[PBEsol at r²SCAN's lattice] w-AlN, N self-interstitial next to the N self-interstitial, charge 0, C1 symmetry, local vibrational mode: the 3rd highest of 3: wave number within the harmonic approximation = 1031 cm^-1
[HSE06 at r²SCAN's lattice] zinc-blende GaAs in F-43m, As on Ga's site next to Be on Ga's site, charge +1, Cs symmetry, local vibrational mode: the 2nd highest of 3: harmonic vibrational frequency (64-site supercell, single k-point) = 495 cm^-1
[r²SCAN+rVV10] hydroxylated α-Al2O3(0001), with 15.3 bridging OH per nm², band of the bend of OH bonded to two Al (the 4th highest in wavenumber of 4 such; one mode per cell) at the reacting site before the step Ru(chd)(CO)3 → Ru(chd)(CO)2* + CO (chd = 1,3-cyclohexadiene), 1.4 nm² cell (remark: such values missed their lab check in r2SCAN+rVV10; less sure, as it couples to atoms that were held): wave number (harmonic) = 764 cm^-1, harmonic frequency with H replaced by D = 610 cm^-1
[r²SCAN+rVV10] amorphous SiO2 with 4.1 OH per nm², band of the Si-C stretch of C bonded to two C and Si (mixed with the C-C stretch of CH bonded to two C; bend of CH bonded to two C; one mode per cell) at the reacting site after the step O-H* + SiPh(OMe)3 → O-SiPh(OMe)2* + MeOH, 1.5 nm² cell (remark: such values missed their lab check in r2SCAN+rVV10; one small patch, and a learned potential made the glass; the product may have lower forms): wave number (harmonic) = 1149 cm^-1
[HSE06 at r²SCAN's lattice] hafnium oxide (HfO₂) in Pca2₁, O self-interstitial next to the O self-interstitial, charge +2, at a 3-fold site of O, C1 symmetry, local vibrational mode: the 3rd highest of 3, mainly a stretch of O-O (remark: its lab check passed, but had no case like this): wave number within the harmonic approximation = 990 cm^-1
[DFT (PBEsol)] a-InGaZnO₄ with 6.9 surface OH sites per nm², band of the O-H stretch of hydrogen-bonded OH bonded to Ga and In (the lower in wavenumber of 2 such; one mode per cell) at the reacting site before the step O-SiH2(NEt2)* + H2O → O-SiH2(OH)* + HNEt2 (earlier: SiH2(NEt2)2 binds at O-H and loses NEt2 as HNEt2), simulation cell of 1.2 nm² (remark: such values missed their lab check in r2SCAN+rVV10; one small patch, and a learned potential made the glass): wave number (harmonic) = 2989 cm^-1
[r²SCAN+rVV10] clean (110) surface of molybdenum, gain peak (mostly the C-H stretch of CH3 bonded to two Mo and Pt) in the infrared difference spectrum (after less before, reacting groups only, field normal to the surface, 20 cm-1 line width) of the step Pt(MeCp)Me3 → Pt(MeCp)Me2* + Me*, simulation cell of 1.1 nm² (remark: such values missed their lab check in r2SCAN+rVV10; other bonds also changed, which the equation doesn't show; the product may have lower forms): wave number (harmonic) = 2206 cm^-1
[DFT (PBEsol)] Si(100)-(2×1), with one H on each dimer atom, band of the N-C stretch of CH2 bonded to C and N (mixed with the C-C stretch of CH3 bonded to C; the lower in wavenumber of 2 such; one mode per cell) at the reacting site after the step Si-H* + Hf(NEtMe)4 → Si-Hf(NEtMe)3* + HNEtMe, 1.2 nm² cell (remark: the product may have lower forms): wave number (harmonic) = 862 cm^-1
[PBEsol at r²SCAN's lattice] zinc blende AlAs in F-43m, Be at the Al position next to Te at the As position, charge 0, C3v symmetry, local vibrational mode: the only one, 2-fold degenerate: harmonic vibrational frequency (64-site supercell, single k-point) = 511 cm^-1
[RPBE at r²SCAN's lattice] 3C-SiC, O at the C position next to H in an interstitial position, 3C polytype, charge +1, C2v symmetry, local vibrational mode: the 3rd highest of 3 (remark: may lie within the host's longitudinal optical band): harmonic vibrational frequency (90-site supercell, single k-point) = 1022 cm^-1
[RPBE at r²SCAN's lattice] wurtzite GaN in P6₃mc, Si at the Ga position next to F in an interstitial position, charge 0, Cs symmetry, local vibrational mode: the 2nd highest of 10 found about its light atoms (remark: further local modes may be missing): wave number within the harmonic approximation = 780 cm^-1
[rev-vdW-DF2] hydroxylated (0001) surface of hexagonal La₂O₃ with 10.0 OH groups per square nanometer, band of the bend of OH bonded to three La (the 3rd highest in wavenumber of 4 such; 2 modes per cell) at the reacting site before the step O-H* + HfCl4 → O-HfCl3* + HCl, simulation cell of 1.2 nm² (remark: such values missed their lab check in r2SCAN+rVV10; one of several forms of this termination): intensity-weighted band centre (harmonic) = 553 cm^-1
[DFT (PBEsol)] clean (110) surface of tungsten, band of the skeletal bend at W bonded to S and 10 W (mixed with the skeletal bend at S bonded to C and three W; W-S stretch of S bonded to C and three W; one mode per cell) at the reacting site after the step EtSH → SEt* + H* (EtSH dissociates at a bond to H), simulation cell of 1.1 nm² (remark: such values missed their lab check in r2SCAN+rVV10; the product may have lower forms): wave number (harmonic) = 380 cm^-1
[DFT (PBEsol)] diamond-cubic Ge in Fd-3m, Al on Ge's site next to P on Ge's site, at the measured lattice, charge 0, C3v symmetry, local vibrational mode: the highest of 3, shared by the defect's Al and P: harmonic vibrational frequency (64-site supercell, single k-point) = 396 cm^-1
[rev-vdW-DF2] clean (111) surface of rhodium, band of the in-plane vibration of H bonded to three Rh (the lower in wavenumber of 2 such; one mode per cell) at the reacting site after the step N2H4 → NHNH2* + H* (N2H4 dissociates at a bond to H), simulation cell of 1.0 nm² (remark: such values missed their lab check in r2SCAN+rVV10; the product may have lower forms): wave number (harmonic) = 730 cm^-1
[rev-vdW-DF2] bare Ru(0001), band of the skeletal bend at C bonded to O, Ru and W (mixed with the skeletal bend at C bonded to O and W; skeletal bend at W bonded to four C and four Ru; the higher in wavenumber of 2 such; one mode per cell) at the reacting site after the step W(CO)5* → W(CO)4* + CO* (earlier: W(CO)6 dissociates at its bond to CO), 1.0 nm² cell (remark: such values missed their lab check in r2SCAN+rVV10; the product may have lower forms): wave number (harmonic) = 388 cm^-1
[HSE06 at r²SCAN's lattice] zinc blende InP, N at the P position next to S at the P position, charge +1, Cs symmetry, local vibrational mode: the highest of 3, mainly a stretch of In-N: harmonic vibrational frequency (64-site supercell, single k-point) = 473 cm^-1
[r²SCAN+rVV10] clean (111) surface of iridium, band of the symmetric Pt-C stretch of CH3 bonded to Pt (one mode per cell) at the reacting site after the step Pt(MeCp)Me3 → C9H15Pt* + H* (Pt(MeCp)Me3 dissociates at a C-H bond of the ring's methyl), simulation cell of 1.0 nm² (remark: such values missed their lab check in r2SCAN+rVV10; the product may have lower forms): wave number (harmonic) = 570 cm^-1, harmonic frequency with H replaced by D = 523 cm^-1
[r²SCAN+rVV10] amorphous Si₃N₄ with 4.3 NH₂/nm² and 4.3 NH/nm², gain peak (mostly the antisymmetric N-C stretch of CH3 bonded to N) in the infrared difference spectrum (after less before, reacting groups only, field normal to the surface, 20 cm-1 line width) of the step N-H* + Hf(NMe2)4 → N-Hf(NMe2)3* + HNMe2, simulation cell of 1.2 nm² (remark: such values missed their lab check in r2SCAN+rVV10; one small patch, and a learned potential made the glass; the product may have lower forms): wave number (harmonic) = 1166 cm^-1
[RPBE at r²SCAN's lattice] c-In₂O₃, F in an interstitial position, charge -1, C3 symmetry, local vibrational mode: the highest of 2, mostly of atoms other than the defect's F, 2-fold degenerate (remark: its lab check passed, but had no case like this; may lie within the host's longitudinal optical band): harmonic vibrational frequency (80-site supercell, single k-point) = 667 cm^-1